Calculated properties

1. amorphous HfO<sub>2</sub> with an initial OH coverage of 6.7 nm⁻², after substitution of 3.3 OH/nm² by Cl, removal of one surface atom as HfCl4(g), A = 1.20 nm² per surface cell: r2SCAN+rVV10 (remark: not checked against measurements; a rebuilt layer, which a real surface needn't reach; an upper bound; one patch of a glass that a learned potential made) removal energy (at the easiest site found, with any ligands taken from the surface) 7.55 eV
2. originally bare rutile-type TiO<sub>2</sub>(110) slab with 2.6 O nm⁻² removed and 2 F added in place of each, removal of one surface atom as TiF4(g), A = 1.15 nm² per surface cell: rev-vdW-DF2//r2SCAN+rVV10 (remark: not checked against measurements; an upper bound; sensitive to the slab's thickness) removal energy (at the easiest site found, with any ligands taken from the surface) 4.14 eV
3. initially bare amorphous Al2O3, after adsorbing 14.4 HCl per nm², removal of one surface atom as AlCl3(g), 1.11 nm² cell: r2SCAN+rVV10 (remark: not checked against measurements; a rebuilt layer, which a real surface needn't reach; an upper bound; one patch of a glass that a learned potential made) removal energy (at the easiest site found, with any ligands taken from the surface) 1.66 eV
4. HF/hydroxylated In<sub>2</sub>O<sub>3</sub>(111) (bixbyite, 2.3 HF per nm² adsorbed on a surface with 3.4 bridging OH per nm²), removal of one surface atom as InF3(g), A = 1.78 nm² per surface cell: rev-vdW-DF2//r2SCAN+rVV10 (remark: not checked against measurements; a rebuilt layer, which a real surface needn't reach; an upper bound) removal energy (at the easiest site found, with any ligands taken from the surface) 5.97 eV